DFT results

1. Ga5P4As [Cm], (010) surface, 7.8 Å film: HSE06@PBE conduction band minimum below the vacuum level 3.86 eV
2. AlAuLi<sub>2</sub>As<sub>2</sub> [R3m], (11-20) face, 4.3 Å thick film: RPBE conduction band minimum below the vacuum level 2.54 eV
3. Al<sub>4</sub>GaAs<sub>3</sub>Sb<sub>2</sub> [R3m], (11-20) face, 6.2 Å thick film: GGA-PBEsol conduction band minimum below the vacuum level 5.04 eV
4. ZrSSe [P6<sub>3</sub>mc], nanosheet, layer count 4: r²SCAN (remark: doubtful) conduction band minimum below the vacuum level 5.68 eV